Calculated properties

According to DFT-PBE, a FeAl(1 1 0) slab [Pm-3m] (8.0 Å thick layer) has a magnetization M of 0.67 μB per atom.
According to SCAN, a zinc-blende AlP(1 1 0) slab [F-43m] (3.9 Å thick layer) has a CBM depth below vacuum of 3.72 eV.
At the DFT-PBEsol level, ZrNiSi2 [Pmn21] shows a ΔEf of -0.73 eV/atom.
According to vdW-DF, a zinc atom occupying a gallium lattice site (site 2 of 6) in Ga6As5Bi [Cm] (substitution level 1/18) (remark: doubtful: it includes the strain energy of another functional's geometry) has a substitutional energy of 0.11 eV.
At the MACE-MPA-0+D3(BJ) (machine-learned potential) level, Ge3N2O3 [Cmcm] shows a B0 of 153 GPa.
According to PET-OMAD-S (machine-learned potential), a CdZnSSe(11-20) slab [P3m1] (8.2 Å thick layer) has a surface energy σ of 0.35 J/m^2.
At the DFT-PBEsol level, Cs4Si2As3P [Cm] shows a V/N of 34.2 Å³ per atom.
At the DFT-PBEsol level, a neutral O vacancy (next to 1 Cd and 5 Mg) in Mg2CdO3 [I4/mmm] (30-atom cell) shows a mean radial shift ⟨Δr⟩ of the defect's first neighbours (negative if inward) of -0.011 angstrom and a largest displacement magnitude among host-lattice atoms of 0.713 angstrom.
According to DFT (LDA), a (100) film of CaPd2As2 (about 9 Å thick, orientation given in the ordered crystal's axes, with phosphorus in place of the outermost arsenic) has a work function φ of 4.30 eV.
According to DFT-PBE, a (001) film of RbBH4 (about 10 Å thick (on the ordered crystal's own axes), with F for the outermost H) has a vertical distance between the top and bottom atoms of 8.560 angstrom and a dNN between a substituted site and the rest of the film of 1.440 angstrom.
At the DFT-PBEsol level, Si2CGe [P3m1] shows a lattice parameter a of 3.435 angstrom, a c-axis length of 11.84 angstrom, a density of 3.865 g cm⁻³, an average nearest-neighbor distance of 2.062 angstrom and a shortest interatomic distance of 1.893 angstrom.
At the PET-OMat-S (machine-learned potential) level, Hg2SSe [Cm] shows a ΔEf of -0.15 eV/atom.
At the DFT-PBEsol level, neutral copper on the arsenic site in ZrCuSiAs [P4/nmm] (32-atom host supercell) shows a mean radial shift ⟨Δr⟩ of the defect's first neighbours (negative if inward) of -0.011 angstrom and a largest displacement magnitude among host-lattice atoms of 0.045 angstrom.
According to WC, an Al(10-11) slab [R-3m] (17.5 Å thick layer) has a work function φ of 4.21 eV. Experiment gives Al (Fm-3m) a work function of 4.28 eV (clean metal electrode).
According to PBE+D3(BJ), a sheet of Sb4SSeTe4 [Cm] (thickness 1 layer) (remark: doubtful) has an ionisation energy of 5.55 eV.
At the DFT-r2SCAN level, a delta-AuSn(10-10) slab (7.5 Å thick layer) (remark: doubtful) shows a N(E) within ~0.2 eV of EF of 0.580 states/eV per atom.
At the DFT-PBE level, a CoNiGeSi(0 1 0) slab [Pmn21] (15.8 Å thick layer) shows a work function φ of 4.48 eV.
At the r²SCAN+rVV10 level, LuOs2Si2 [I4/mmm] shows a calculated band-gap energy of 0.00 eV.
According to DFT-PBE, a neutral oxygen vacancy in Cr2VO4 [Fd-3m] (28-atom host supercell) has a N(E) within ~0.4 eV of EF of 0.481 states/eV per atom, a spin polarisation of the electronic states near the Fermi level of 57.51 %, a net spin magnetisation per cell of 35.52 μB and a largest local magnetic moment (spin contribution) of 3.092 μB.
According to DFT-PBEsol, the (11-20) surface of Ge5SiC2 [P3m1] (5.4 Å film) has a work function φ of 4.74 eV.
According to DFT-r2SCAN, an α-MoB2(11-20) slab [P6/mmm] (6.0 Å thick layer) has a N(E) within ~0.2 eV of EF of 0.511 states/eV per atom.
At the DFT (LDA) level, an Al2In2BP5(0 1 0) slab [Cm] (3.8 Å thick layer) (remark: doubtful: it includes the strain energy of another functional's geometry) shows a surface energy σ of 0.69 J/m^2.
According to DFT-PBE, Ge substituting for P (site 1 of 3) in In2Ga2P3As [R3m] (8.33% Ge) has a lattice parameter a of 4.088 angstrom, a c-axis length of 40.66 angstrom, an average bond length at the dopant site (4 nearest neighbors) of 2.508 angstrom and a change in average atomic volume of 0.598 %.
At the EAM (force field) level, Fe3PtNi2 [C2/m] shows a V/N of 11.5 Å³ per atom.
According to vdW-DF2, a Mn2CoPd(1 1 0) slab [P4/mmm] (6.2 Å thick layer) (remark: doubtful: it includes the strain energy of another functional's geometry) has a surface energy σ of 1.64 J/m^2.
According to DFT-PBEsol, a zirconium atom occupying a hafnium lattice site in HfMo2 [Fd-3m] (substitution level 1/8) has a N(E) within ~0.4 eV of EF of 0.577 states/eV per atom.
At the DFT-PBEsol level, a neutral scandium vacancy in ScNbSi4 [I4/mmm] (24-atom host supercell) shows a mean radial shift ⟨Δr⟩ of the defect's first neighbours (negative if inward) of -0.134 angstrom and a largest displacement magnitude among host-lattice atoms of 0.137 angstrom.
According to DFT-PBEsol, Ni3Ir [Pm-3m] (remark: doubtful: it includes the strain energy of another functional's geometry) has a ΔE_mix vs. Fm-3m Ir and Fm-3m Ni of 46.92 meV atom⁻¹.
At the DFT-PBEsol level, In4As2PSb [P-42m] shows a V/N of 29.0 Å³ per atom.
At the DFT-PBE level, IrPtSi2 [Cm] shows a N(E) within ~0.4 eV of EF of 0.158 states/eV per atom.
According to DFT-PBE, an ordered MnSi0.5Ge0.5(1 0 0) slab [P21] (13.9 Å thick layer) has a surface energy σ of 1.46 J/m^2.
According to DFT-PBEsol, zinc-blende Si0.5Ge0.5 (remark: doubtful: it includes the strain energy of another functional's geometry) has a ΔEf of 0.02 eV/atom.